- In15Ge16ReTe48 (C2, #5): r²SCAN+rVV10 (remark: the magnetic order is undecided) magnetic moment 0.03 μ_B/atom